crystal; symmetry; functional; result
CmTaO4; P2/c; r2SCAN; "ρ 10.41 g/cc; formation energy with respect to competing phases -59 meV atom⁻¹; cohesive energy 7.27 eV atom⁻¹"
AcBa2NbO6; P21/c; r2SCAN; "electronic part of the relative permittivity (εel) 4.38; lowest optical phonon frequency at Γ 50 cm⁻¹; max. Gamma-point phonon frequency (incl. LO/TO splitting) 745 cm⁻¹"
Rb2Pd3F12; P-4; r2SCAN; "ρ 4.25 g/cc; formation energy with respect to competing phases 111 meV atom⁻¹; cohesive energy 3.26 eV atom⁻¹; density of states at the Fermi energy 0.25 per eV per atom"
Al4Ni15Sn; P4/mmm; r2SCAN; formation enthalpy -0.4 eV atom⁻¹
CsGeBr3 (cesium germanium bromide); Ama2; r²SCAN+rVV10; formation enthalpy -1.2 eV atom⁻¹
Bi2La2Pb2Pt3; I-4m2; r²SCAN+rVV10; formation enthalpy -0.8 eV atom⁻¹
Be2CrN4Zn; Pc; HSE06; calculated minimum vertical gap between the valence and conduction bands 2.14 eV
I (iodine); P3121; PBE; formation enthalpy 0.1 eV atom⁻¹